First-principles data

[r2SCAN] KAgSiO3 (C2/c), (0 0 1) face, thickness t = 10.0 Å: surface energy γ = -0.14 J m⁻²
[PBE] ε-tantalum mononitride (P-62m), (10-10) face, thickness t = 7.5 Å (remark: doubtful: it includes the strain energy of another functional's geometry): surface energy γ = 2.79 J m⁻²
[PBEsol] YBaCuFeO5 (P4mm), N substituting for O (5-fold site), 20% N: unit-cell edge length a = 3.864 Å, unit-cell edge length c = 7.329 Å, mean nearest-neighbor distance dNN of the dopant site = 1.699 Å, atomic volume change ΔΩ/Ω0 = -2.190 %
[LDA] Ni2GeSi (Pmc21), (010) surface, 11.5 Å film: computed bandgap energy = 0.00 eV
[HSE06@PBE] TeSeO6 (C2), nanosheet, 1-layer slab: conduction band minimum below the vacuum level = 6.06 eV
[PBE] Sc4InN5 (R-3m), neutral O in an interstitial position (O_{i}), supercell of 30 atoms: computed largest Eg near the Fermi energy = 0.859 eV, computed HOMO-LUMO gap = 0.859 eV
[PBEsol] MnFe3N (R-3m): maximum spin magnetic moment on a single atom = 3.496 Bohr magnetons
[SevenNet-l3i5 (machine-learned potential)] Hf4CN (Cmmm), (1 0 0) face, thickness t = 11.4 Å: surface energy γ = 1.49 J m⁻²
[PBE] HfZr5N6 (C2/m), (1 0 0) face, thickness t = 13.8 Å: surface energy γ = 1.41 J m⁻²
[r2SCAN] BiCuSeO (P4/nmm), (100) surface, 3.9 Å film: conduction band minimum below the vacuum level = 3.30 eV
[PBEsol] GaAl (R-3m), (10-10) face, thickness t = 10.0 Å: mean nearest-neighbour distance = 2.775 Å, separation of the film's two opposite outermost atomic planes = 8.822 Å, shortest interatomic distance d_min = 2.738 Å
[r2SCAN+rVV10] boron monophosphide (Fmm2), nanosheet, 2 monolayers: VBM depth below vacuum = 5.10 eV
[LDA] ilmenite-type magnesium metastannate (R-3), (11-20) face, thickness t = 10.5 Å: VBM depth below vacuum = 7.09 eV
[PBEsol] KTiZr2O6 (Amm2): formation energy per atom = -2.82 eV per atom
[PBE+D3(BJ)] CdHgTe2 (Cm), neutral Te vacancy defect (Vac_{Te}) (site 6 of 6), 36-atom cell, chemical potentials of the pure elements (remark: doubtful: it includes the strain energy of another functional's geometry): formation energy E_f = 1.58 eV
[PBE] CoCuSi4 (R-3m), (11-20) surface, 5.8 Å film (remark: doubtful: it includes the strain energy of another functional's geometry): surface energy γ = 1.18 J m⁻²
[PBE] GeBiSbTe4, neutral Ge vacancy defect (Vac_{Ge}) in a sheet, supercell of 28 atoms (remark: doubtful): work function = 5.28 eV
[HSE06] titanium orthosilicate (Cmmm), (1 0 0) face, thickness t = 15.6 Å: computed bandgap energy = 2.47 eV
[LDA] FeTi2S4 (C2/m): electronic DOS in a window of about ±0.2 eV centered on the Fermi energy = 0.518 states/eV per atom
[r2SCAN] silicon dioxide (C2), Ga substituting for Si (Ga_{Si}) (site 3 of 4), dopant: Ga, 25%: computed largest Eg near the Fermi energy = 5.749 eV, computed HOMO-LUMO gap = 0.000 eV [lab value: undoped SiO2 (phase not stated): band gap = 9.0 eV (300 K)]
[HSEsol] In3PAs2 (P3m1), (11-20) face, thickness t = 6.4 Å: conduction band minimum below the vacuum level = 4.49 eV
[PBEsol] AlBP2 (P3m1), (11-20) face, thickness t = 13.9 Å: mean nearest-neighbour distance = 2.057 Å, separation of the film's two opposite outermost atomic planes = 13.13 Å, shortest interatomic distance d_min = 1.915 Å
[RPBE] strontium titanium oxide (P4/mmm), La substituting for Sr (La_{Sr}), 1-in-6 doping, with +1% equibiaxial strain parallel to (001) (remark: doubtful: it includes the strain energy of another functional's geometry): substitution energy E_sub = -0.92 eV
[LDA] Pb3SSeTe (P3m1), (11-20) face, thickness t = 8.6 Å: surface energy γ = 0.42 J m⁻²